Simulation summary

## HfTiSe4, Cl substituting for Se (next to 2 Hf and 1 Ti) in a sheet, 6.25% Cl
GGA-PBE results
remark: doubtful
density of states N(E) averaged over approximately E<sub>F</sub> ± 0.4 eV: 0.243 states/eV per atom

## Al<sub>4</sub>NiPtIrRu in Pmmm
r²SCAN results
density of states N(E) averaged over approximately E<sub>F</sub> ± 0.4 eV: 0.299 states/eV per atom
G<sub>H</sub>: 100.5 GPa
E<sub>VRH</sub>: 260.8 GPa
mixing enthalpy with respect to Pmmm RuPt<sub>2</sub>NiAl<sub>4</sub> and Pmmm RuIr<sub>2</sub>NiAl<sub>4</sub>: 2.953 meV per atom
ν<sub>H</sub>: 0.298
polycrystalline longitudinal sound velocity: 5.805 km s⁻¹

## orthorhombic RuB<sub>2</sub>, neutral O interstitial, 24-atom simulation cell
AM05 results
density of states N(E) averaged over approximately E<sub>F</sub> ± 0.4 eV: 0.260 states/eV per atom

## TiMoCN in P3m1, W substituting for Mo, 1 in 9
r²SCAN results
remark: doubtful: the cells may differ in a second way, such as a distortion that only some of them made, so their differences needn't come from the stated change
density of states N(E) averaged over approximately E<sub>F</sub> ± 0.4 eV: 0.560 states/eV per atom

## GeSn<sub>3</sub> in P2/m, neutral vacant Ge site, 32-atom simulation cell
r²SCAN results
density of states N(E) averaged over approximately E<sub>F</sub> ± 0.4 eV: 0.199 states/eV per atom

## Zn<sub>5</sub>Ni<sub>5</sub>Cd<sub>2</sub> in P-3m1
PBE+rVV10L results
density of states N(E) averaged over approximately E<sub>F</sub> ± 0.4 eV: 0.638 states/eV per atom

## SiSn in Pmma, S substituting for Sn, 1-in-16 replacement
RPBE results
density of states N(E) averaged over approximately E<sub>F</sub> ± 0.4 eV: 0.140 states/eV per atom

## AlTa<sub>3</sub>C<sub>2</sub> MAX phase, Cd substituting for Al, 16.7% Cd doping
GGA-PBEsol results
remark: doubtful
density of states N(E) averaged over approximately E<sub>F</sub> ± 0.4 eV: 0.237 states/eV per atom

## rocksalt TiN in Fm-3m, neutral H interstitial, 32-atom simulation cell
GGA-PBE results
density of states N(E) averaged over approximately E<sub>F</sub> ± 0.4 eV: 0.409 states/eV per atom

## Al<sub>5</sub>Cu in P-3m1
r²SCAN results
density of states N(E) averaged over approximately E<sub>F</sub> ± 0.4 eV: 0.347 states/eV per atom

## Hf2NbCN2 in P3m1
r²SCAN results
density of states N(E) averaged over approximately E<sub>F</sub> ± 0.4 eV: 0.279 states/eV per atom

## Ti<sub>2</sub>W<sub>2</sub>S<sub>5</sub>Te<sub>3</sub> in Cm
PBE+D3(BJ) results
density of states N(E) averaged over approximately E<sub>F</sub> ± 0.4 eV: 0.549 states/eV per atom

## NiPtCo<sub>2</sub> in Cmmm
GGA-PBEsol results
density of states N(E) averaged over approximately E<sub>F</sub> ± 0.4 eV: 1.197 states/eV per atom
spin polarisation near the Fermi level: -63.68 %
highest spin magnetic moment among all atomic sites: 1.689 μ_B

## InAl<sub>3</sub> in R-3m, Sn substituting for In, 11.1% Sn-doped, under -1.5% (111) epitaxial strain
r²SCAN results
density of states N(E) averaged over approximately E<sub>F</sub> ± 0.4 eV: 0.400 states/eV per atom

## ZrTaB4 in P6/mmm, Hf substituting for Zr, 1 in 4
GGA-PBE results
density of states N(E) averaged over approximately E<sub>F</sub> ± 0.4 eV: 0.231 states/eV per atom

## HfTi3Si4 in Pm, W substituting for Hf, 1 in 4
AM05 results
density of states N(E) averaged over approximately E<sub>F</sub> ± 0.4 eV: 0.405 states/eV per atom

## NbSi<sub>6</sub>C<sub>7</sub> in R3m
GFN1-xTB (tight binding) results
density of states N(E) averaged over approximately E<sub>F</sub> ± 0.4 eV: 0.233 states/eV per atom

## NbTaN<sub>2</sub> in Pmm2, C substituting for N (next to 4 Nb and 2 Ta), 25% C doping
GGA-PBEsol results
density of states N(E) averaged over approximately E<sub>F</sub> ± 0.4 eV: 0.329 states/eV per atom

## NiAs-type BiNi, neutral H interstitial, 32-atom simulation cell
LDA results
density of states N(E) averaged over approximately E<sub>F</sub> ± 0.4 eV: 0.629 states/eV per atom

## Se in Pm-3m
GGA-PBE results
density of states N(E) averaged over approximately E<sub>F</sub> ± 0.4 eV: 0.500 states/eV per atom

## ZrTe<sub>2</sub> in P-3m1, (0001) biaxial strain, ε<sub>∥</sub> = +1%
LDA results
density of states N(E) averaged over approximately E<sub>F</sub> ± 0.4 eV: 0.336 states/eV per atom

## TiHfN in Cmmm
GGA-PBEsol results
density of states N(E) averaged over approximately E<sub>F</sub> ± 0.4 eV: 0.473 states/eV per atom

## Cr<sub>2</sub>ThB<sub>6</sub> in Immm
r2SCAN+rVV10 results
density of states N(E) averaged over approximately E<sub>F</sub> ± 0.4 eV: 0.367 states/eV per atom

## β-Co, substitutional Ni, 1-in-27 replacement
r²SCAN results
density of states N(E) averaged over approximately E<sub>F</sub> ± 0.4 eV: 0.770 states/eV per atom
spin polarisation near the Fermi level: -65.49 %
net spin magnetisation per cell: 49.1 μ_B
highest spin magnetic moment among all atomic sites: 1.975 μ_B